Calculated properties

RPBE predicts that interstitial Ir in CoSi2 [Fm-3m] (remark: not checked against measurements) has a ΔEf relative to the most stable Ir site (Co-rich limit set by E_f = 0 for a native defect) of 0.69 eV, a ΔEf relative to the most stable Ir site (Si-rich limit set by E_f = 0 for a native defect) of 1.60 eV and a formation energy above that of the most favorable Ir site, for chemical potentials at the middle of their allowed range of 1.14 eV.
r2SCAN predicts that the lithium-boron pair (Li_i–B_Si) in low quartz (silica) (charge 0, atom: Li with 4 O at 1.87 to 2.05 Å and 1 B at 2.42 Å, part of the defect) has a net Bader charge on Li in the ground state of 0.86 e.
rev-vdW-DF2 + harmonic transition-state theory gives inward hopping of H at the Rh (111) facet (the most weakly bound atom of an adsorbed layer of 10.6 H atoms/nm² (6 per cell), with the others left on the surface, from its most stable site up to 2.15 Å deep to that 2.15 to 4.3 Å deep, no tunneling) (remark: not checked against measurements) a decadic logarithm of the 200 °C rate coefficient in s⁻¹ of 6.6, a decadic logarithm of the 300 °C rate coefficient in s⁻¹ of 7.7 and a decadic logarithm of the 400 °C rate coefficient in s⁻¹ of 8.5.
CCSD(T)//PBE0-D3(BJ) predicts that the gas-phase reaction FeCp2 + NH3 → FeCp(NH2) + CpH (remark: not checked against measurements; a large T1 diagnostic; the products need a change of spin; the barrier from the reactants' complex may be much higher) has a Δ‡H (one step, 298 K, from separated reactants) of 278.3 kJ/mol.
r2SCAN + T-matrix and Boltzmann transport predicts that an arsenic-for-gallium substitution (AsGa) in rhombohedral ZnInGaO4 (indium gallium zinc oxide) [#160] (ordered model, charge +2, no free-carrier scattering, 1e20 defects/cm³, averaged over directions) (remark: this method missed its lab check on dopants that give free carriers; the defect's scattering is probably a little low; the real, disordered material conducts heat much less well) has a κL at 200 K of 37.3 W/m·K, a κL at 400 K of 16.0 W/m·K and a κL at 600 K of 10.3 W/m·K.
transition-state theory on rev-vdW-DF2 predicts that a single Zn adatom on Si(111), with one CH3 on each top Si atom (remark: the same calculation in r2SCAN+rVV10 missed its lab check on barriers; the prefactor is assumed, and may be tenfold off; only a scale, as the barrier is under 3 kT) has a hopping rate per path in the easiest direction at 25 °C of 5.3e+12 s⁻¹, a hopping rate per path in the easiest direction at 100 °C of 6.9e+12 s⁻¹, a hopping rate per path in the easiest direction at 250 °C of 1e+13 s⁻¹ and a hopping rate per path in the easiest direction at 400 °C of 1.3e+13 s⁻¹.
transition-state theory on r2SCAN+rVV10 gives (dimethylamino)trimethylsilane adsorbed on hydrogen-passivated Si0.5Ge0.5(100)-(2×1) surface with a single H on every dimer atom (1.22 nm² cell, gas at 10 Pa) (remark: not checked against measurements; one random arrangement of the alloy) a log10 of the equilibrium fractional coverage by the intact molecule at 250 °C, ignoring reactions of -9.1.
LC-ωPBE-D3(BJ)/SMD//B3LYP-D4 with no outer waters gives the complexation reaction [HfCl4(H2O)2] + Cl⁻ ⇌ [HfCl5(H2O)]⁻ + H2O in aqueous solution (remark: the same calculation in ωB97M-V/SMD missed its lab check; the method's mean absolute error on like measurements is 8.8 log units) a log₁₀ K_bind (25 °C) of 7.7.
RPBE//rev-vdW-DF2 gives CNHC adsorbed on Ni(111) (remark: the same calculation in rev-vdW-DF2 missed its lab check) an E_form (ref. CH4(g), NH3(g), H2(g)) of 5.30 eV.
scalar-relativistic ωB97M-V gives the hafnium–osmium neutral-atom pair in isolation (lowest electronic state found, relative to the separate atoms) (remark: not checked against measurements) an interaction energy ΔE_int at 1 Å of 264.2 eV.
optB88-vdW//rev-vdW-DF2 gives the reaction Ti(N(CH3)2)2* → Ti(CH3NCH2)(N(CH3)2)* + H* on N/Ti-terminated TiN(100) (remark: this method puts whole depositions too far uphill) a ΔrE for separately adsorbed species of 0.61 eV.
r2SCAN predicts that Mg on Ti's site next to interstitial H in anatase TiO2 [I41/amd] (charge -1, atom: O with 1 H at 0.98 Å, 2 Ti at 2.07 to 2.08 Å and 1 Mg at 2.13 Å, 1.0 Å from the defect) has a net Bader charge on O in the ground state of -1.34 e and a shift in the QTAIM atomic charge of O from its value in the defect-free crystal of -0.18 e.
r2SCAN predicts that hexagonal Si3N4 (silicon nitride) [#176] (β-Si3N4-type structure, in shear on (0001) along [-12-10], other stresses relaxed) (remark: not checked against measurements; the crystal gives way abruptly) has a critical engineering shear strain at the stress peak of 28.9 %.
PBE0-D3(BJ)//ωB97X-D3(BJ) gives Cl atom loss from gaseous BF2Cl to form BF2 (remark: not checked against measurements) a ΔE_diss(0 K) of 5.16 eV.
ωB97M-V/SMD//B3LYP-D4 gives the aqueous cleavage of the Si-Ge bond of SiH2(GeH3)-GeH3 (a cluster model of SiGe) by HCl (3 further explicit waters, etchant at 1 mol/L, its parts already together, direct path with no adduct) (remark: this method missed its lab check) a G(reactant complex) − G(separated reactants) at 25 °C of 31.9 kJ/mol, a G(intermediate) − G(separated reactants) at 25 °C (bond broken, new group on the center) of 107.5 kJ/mol and a Gibbs free energy of the product complex relative to the separated reactants at 25 °C of -19.1 kJ/mol.
PBEsol on r2SCAN geometries predicts that the model's 49 O atoms bonded to four Zr in the monoclinic ZrO2(010) in a stack of m-ZrO2(010) with TiN(001) top and bottom electrodes and 5.5 additional O atoms per nm² (remark: atoms' shifts narrowly missed their lab check; one small model of the interface; the shift's zero is unsure by a few tenths of an eV) has an average initial-state O 1s core-level shift relative to the mean binding energy 3–5.5 Å from the metal in monoclinic ZrO2(010) of 0.21 eV, a lowest initial-state ΔEB(O 1s) w.r.t. the mean EB of sites 3–5.5 Å from the metal in monoclinic ZrO2(010) of 0.02 eV and a maximum O 1s BE shift without core-hole screening, w.r.t. the mean for the region of m-ZrO2(010) lying 3 to 5.5 Å from the metal of 0.36 eV.